Computed values

At the AM05 level, a FeTeS(100) slab (Pmn21, No. 31) (3.6 Å film) (remark: doubtful) shows a surface energy per unit area of 0.8 J/m^2.

According to DFT-r2SCAN, an ordered CdS0.5Se0.5(11-20) slab (P3m1, No. 156) (6.3 Å film) has a surface energy per unit area of 0.4 J/m^2.

According to DFT-PBE, a TiCuAl4(100) slab (P4/nmm, No. 129) (6.0 Å film) has a surface energy per unit area of 1.1 J/m^2.

At the PBE+D3 level, an ordered In0.5Ga0.5P0.75As0.25(11-20) slab (R3m, No. 160) (4.1 Å film) (remark: doubtful: it includes the strain energy of another functional's geometry) shows a surface energy per unit area of 0.6 J/m^2.